Calculated properties

[r²SCAN with HSE06 band edges] rutile GeO2 (P42/mnm), interstitial Au, with the pure elements as reservoirs (remark: a lower state may be missing; not checked against measurements): formation energy with the Fermi level at midgap = 8.03 eV, favored charge state for the Fermi level at the gap center = 2 e
[HSE06] GaAl3P4 (P-43m), Ag on Ga's site, an ordered alloy, with the pure elements as reservoirs (remark: not checked against measurements): formation energy with the Fermi level at midgap = 2.92 eV, favored charge state for the Fermi level at the gap center = -1 e, formation energy (charge +1, Fermi level at VBM) = 3.22 eV, formation energy (charge 0, Fermi level at VBM) = 3.37 eV, formation energy (charge -1, Fermi level at VBM) = 4.08 eV, formation energy (charge -2, Fermi level at VBM) = 5.29 eV
[r²SCAN with HSE06 band edges] GeSi3 (P-4m2), Pt_i defect, an ordered alloy, in the growth that favours it most, with chemical potentials relative to the elements of -1.38 eV for Pt (remark: a lower state may be missing; not checked against measurements): formation energy with the Fermi level at midgap = 2.61 eV
[rev-vdW-DF2 with HSE06 band edges] cubic SrTiO3 (Pm-3m), Ag_Sr defect, with the pure elements as reservoirs (remark: not checked against measurements): formation energy with the Fermi level at midgap = 6.92 eV, favored charge state for the Fermi level at the gap center = -1 e
[HSE06] monoclinic As2Se3 (P21/c), I on Se's site, on the 4e site with 2 As neighbours at a mean 2.43 Å, with the pure elements as reservoirs (remark: not checked against measurements): formation energy with the Fermi level at midgap = 0.93 eV, favored charge state for the Fermi level at the gap center = 1 e, formation energy (charge +1, Fermi level at VBM) = -0.09 eV, formation energy (charge 0, Fermi level at VBM) = 1.07 eV, formation energy (charge -1, Fermi level at VBM) = 2.79 eV
[HSE06] zeta-Nb2O5, vanadium substituting for niobium, with the pure elements as reservoirs (remark: a hybrid suits this metal reservoir poorly; not checked against measurements): formation energy with the Fermi level at midgap = 1.92 eV, favored charge state for the Fermi level at the gap center = 0.00 e, formation energy (charge +2, Fermi level at VBM) = -0.50 eV, formation energy (charge 0, Fermi level at VBM) = 1.92 eV, formation energy (charge -1, Fermi level at VBM) = 4.30 eV, formation energy (charge -2, Fermi level at VBM) = 7.48 eV
[HSE06] Ga7AlAs8 (F-43m), Cl_As defect, an ordered alloy, on the 16e site with 4 Ga neighbours at a mean 2.46 Å, with the pure elements as reservoirs (remark: not checked against measurements): formation energy with the Fermi level at midgap = 0.91 eV, favored charge state for the Fermi level at the gap center = 2 e, formation energy (charge +2, Fermi level at VBM) = -0.57 eV, formation energy (charge 0, Fermi level at VBM) = 1.72 eV
[HSE06] tetragonal PbTiO3 (P4mm), Mo_i defect, with the pure elements as reservoirs (remark: a lower state may be missing; a hybrid suits this metal reservoir poorly; not checked against measurements): formation energy with the Fermi level at midgap = 2.17 eV, favored charge state for the Fermi level at the gap center = 4 e, formation energy (charge +5, Fermi level at VBM) = -5.04 eV, formation energy (charge +4, Fermi level at VBM) = -4.07 eV, formation energy (charge +2, Fermi level at VBM) = -0.60 eV, formation energy (charge +1, Fermi level at VBM) = 1.58 eV
[r²SCAN with HSE06 band edges] Ga3AlP4 (P-43m), Mg_i defect, an ordered alloy, with the pure elements as reservoirs (remark: a lower state may be missing; not checked against measurements): formation energy with the Fermi level at midgap = 1.60 eV, favored charge state for the Fermi level at the gap center = 2 e
[rev-vdW-DF2 with HSE06 band edges] bixbyite Dy2O3, Ni_i defect, with the pure elements as reservoirs (remark: a lower state may be missing; the guest's 4f shell is frozen; not checked against measurements): formation energy with the Fermi level at midgap = 2.54 eV, favored charge state for the Fermi level at the gap center = 1 e
[r²SCAN with HSE06 band edges] zincblende CdS, Pd_i defect, with the pure elements as reservoirs (remark: a lower state may be missing; not checked against measurements): formation energy with the Fermi level at midgap = 1.33 eV, favored charge state for the Fermi level at the gap center = 0.00 e
[rev-vdW-DF2 with HSE06 band edges] BiSbTe3 (P2/m), Cl_Te defect, an ordered alloy, on the 1e site with 2 Sb + 4 Bi neighbours at a mean 3.23 Å, with the pure elements as reservoirs (remark: an unsure finite-size correction; not checked against measurements): formation energy with the Fermi level at midgap = -0.96 eV, favored charge state for the Fermi level at the gap center = 1 e
[r²SCAN with HSE06 band edges] Zn4SeS3 (P-43m), Sr on Zn's site, an ordered alloy, with the pure elements as reservoirs (remark: not converged with the cell's size; not checked against measurements): formation energy with the Fermi level at midgap = -1.14 eV, favored charge state for the Fermi level at the gap center = 0.00 e
[rev-vdW-DF2 with HSE06 band edges] ferroelectric LiNbO3, Au_i defect, with the pure elements as reservoirs (remark: a lower state may be missing; the guest may have taken a host atom's site; not checked against measurements): formation energy with the Fermi level at midgap = 3.31 eV, favored charge state for the Fermi level at the gap center = 1 e
[rev-vdW-DF2 with HSE06 band edges] Al2SbAs (P-4m2), Si_i defect, an ordered alloy, with the pure elements as reservoirs (remark: a lower state may be missing; not checked against measurements): formation energy with the Fermi level at midgap = 2.44 eV, favored charge state for the Fermi level at the gap center = 2 e
[rev-vdW-DF2 with HSE06 band edges] MgZn3Se4 (P-43m), Ni on Zn's site, an ordered alloy, with the pure elements as reservoirs (remark: not checked against measurements): formation energy with the Fermi level at midgap = 1.88 eV, favored charge state for the Fermi level at the gap center = 0.00 e
[HSE06] MgZnO2 (Pmc2_1), S_O defect, an ordered alloy, on the 2a site with 2 Mg + 2 Zn neighbours at a mean 1.98 Å, with the pure elements as reservoirs (remark: not checked against measurements): formation energy with the Fermi level at midgap = 2.66 eV, favored charge state for the Fermi level at the gap center = 0.00 e, formation energy (charge +2, Fermi level at VBM) = 1.27 eV, formation energy (charge 0, Fermi level at VBM) = 2.66 eV
[rev-vdW-DF2 with HSE06 band edges] GaAlSb2 (P-4m2), Er_Ga defect, an ordered alloy, with the pure elements as reservoirs (remark: the guest's 4f shell is frozen; not checked against measurements): formation energy with the Fermi level at midgap = 0.16 eV, favored charge state for the Fermi level at the gap center = 0.00 e
[rev-vdW-DF2 with HSE06 band edges] luzonite Ga3AlAs4 (P-43m), H_i defect, an ordered alloy, with the pure elements as reservoirs (remark: a lower state may be missing; not checked against measurements): formation energy with the Fermi level at midgap = 1.39 eV, favored charge state for the Fermi level at the gap center = -1 e
[r²SCAN with HSE06 band edges] hafnon (HfSiO4), Ar_i defect, with the pure elements as reservoirs (remark: a lower state may be missing; not checked against measurements): formation energy with the Fermi level at midgap = 7.88 eV, favored charge state for the Fermi level at the gap center = 0.00 e
[r²SCAN+rVV10 with HSE06 band edges] rocksalt PbS, Cd_Pb defect, with the pure elements as reservoirs (remark: not checked against measurements): formation energy with the Fermi level at midgap = 0.08 eV, favored charge state for the Fermi level at the gap center = 0.00 e
[HSE06] Al8SbAs7 (F-43m), Pd_i defect, an ordered alloy, with the pure elements as reservoirs (remark: a lower state may be missing; a hybrid suits this metal reservoir poorly; not checked against measurements): formation energy with the Fermi level at midgap = 0.35 eV, favored charge state for the Fermi level at the gap center = 0.00 e, formation energy (charge +1, Fermi level at VBM) = 0.20 eV, formation energy (charge 0, Fermi level at VBM) = 0.35 eV
[r²SCAN+rVV10 with HSE06 band edges] stibnite Sb2S3, Ag_Sb defect, on the 4c site with 6 S neighbours at a mean 2.84 Å, with the pure elements as reservoirs (remark: a lower state may be missing; not checked against measurements): formation energy with the Fermi level at midgap = 0.74 eV, favored charge state for the Fermi level at the gap center = -2 e
[r²SCAN with HSE06 band edges] Pb2ZrTiO6 (R3m), Gd_Pb defect, on the 3a site with 9 O neighbours at a mean 2.77 Å, with the pure elements as reservoirs (remark: the guest's 4f shell is frozen; not checked against measurements): formation energy with the Fermi level at midgap = -5.57 eV, favored charge state for the Fermi level at the gap center = 1 e
[HSE06] MgAl2O4 spinel (Fd-3m), Sn_Al defect, with the pure elements as reservoirs (remark: not checked against measurements): formation energy with the Fermi level at midgap = 5.06 eV, favored charge state for the Fermi level at the gap center = 1 e, formation energy (charge +1, Fermi level at VBM) = 1.47 eV, formation energy (charge -1, Fermi level at VBM) = 12.57 eV, formation energy (charge -3, Fermi level at VBM) = 26.86 eV
[r²SCAN+rVV10 with HSE06 band edges] α-Bi2Se3, P_Se defect, on the 6c site with 3 Bi neighbours at a mean 2.85 Å, with the pure elements as reservoirs (remark: not checked against measurements): formation energy with the Fermi level at midgap = 1.54 eV, favored charge state for the Fermi level at the gap center = -1 e
[rev-vdW-DF2 with HSE06 band edges] Mg3CdTe4 (P-43m), Se_Te defect, an ordered alloy, with the pure elements as reservoirs (remark: not checked against measurements): formation energy with the Fermi level at midgap = -0.66 eV, favored charge state for the Fermi level at the gap center = 0.00 e
[r²SCAN+rVV10 with HSE06 band edges] 2H-MoSe2, Li_i defect, with the pure elements as reservoirs (remark: a lower state may be missing; not checked against measurements): formation energy with the Fermi level at midgap = -0.90 eV, favored charge state for the Fermi level at the gap center = 1 e
[r²SCAN with HSE06 band edges] Si2CN4 (Aea2), Pt_i defect, with the pure elements as reservoirs (remark: a lower state may be missing; not checked against measurements): formation energy with the Fermi level at midgap = 3.15 eV, favored charge state for the Fermi level at the gap center = 0.00 e